Simulation summary

cubic BaTiO3 in Pm-3m / HSE06 / calculated bandgap energy 3.25 eV [experimental value: band gap = 3.41 eV (thermal gap from high-temperature equilibrium conductivity (above 600 C), conductivity minimum vs PO2)]
ScZrMn4 in F-43m, #216 / PBEsol (remark: without LO-TO splitting) / highest phonon wavenumber at q = 0 (without LO–TO splitting) 332 cm-1